DFT results

At the r²SCAN level, FeHfSi2 (#71) shows a theoretical band gap of 0.0 eV. At the HSE level, BeAlO5P (#62) shows a theoretical band gap of 8.1 eV. According to r²SCAN, FeTi2N (#166) has a theoretical band gap of 0.0 eV. At the HSE level, ZnSeBr4 (#82) shows a theoretical band gap of 3.0 eV. At the r²SCAN level, MgSiO3 (#194) shows a theoretical band gap of 3.9 eV. Experimentally, MgSiO3 (enstatite, Pbca) has a band gap of 8.8 eV (300 K, normal-incidence specular reflectance). According to r2SCANh, W2O5I2 (#12) has a theoretical band gap of 1.1 eV. At the r2SCAN+rVV10 level, Ge4Te (#63) shows a theoretical band gap of 0.0 eV. At the HSE level, MgAl2(CN2)4 (R-3m) shows a theoretical band gap of 3.2 eV. At the r²SCAN level, Pd2Mg2H (#64) shows a theoretical band gap of 0.0 eV. At the HSE level, Re2LaLiO6 (#146) shows a theoretical band gap of 2.5 eV. According to r2SCAN+rVV10, Rh2GeS5 (Pnnm) has a theoretical band gap of 0.0 eV. At the HSE level, Ga2CuAgSe4 (#82) shows a theoretical band gap of 1.3 eV.